{"formula": "Ni5CuAl4", "sg": "P4/mmm", "xc": "BEEF-vdW", "shear modulus (Hill average) [GPa]": 54.48, "Young's modulus (Hill average) [GPa]": 146.3, "elastic constant C11 [GPa]": 173.9, "elastic constant C12 [GPa]": 150.9, "elastic constant C13 [GPa]": 139.7, "elastic constant C33 [GPa]": 186.4}
{"formula": "ReRu3", "sg": "P63/mmc", "xc": "SevenNet-0 (machine-learned potential)", "shear modulus (Hill average) [GPa]": 43.33, "Young's modulus (Hill average) [GPa]": 124.5, "elastic constant C11 [GPa]": 386.3, "elastic constant C12 [GPa]": 291.6, "elastic constant C13 [GPa]": 291.1, "elastic constant C33 [GPa]": 416.2}